First-principles data

Crystal, Space group, System, Functional, "dNN(Zn) at the dislocation core, q = -1 [Å]", "net atomic charge of Zn at the dislocation core from Löwdin population analysis, charge state -1 [e]", "Core-centre distance of the minimum-energy site, charge -1 [Å]", ΔV/V (Voronoi) of its most favorable site in the clean core (q = -1) [%]
AlAs, "F4̄3m, cubic", "zinc on the aluminum sublattice at the As-core 30° Shockley partial dislocation, Burgers vector 1/6⟨112⟩, line along ⟨110⟩, glide plane (111), core structure: glide set, with its core atoms paired along the line, one defect per 16.1 Å of line", r²SCAN, 2.46, 1.25, 1.9, 7.8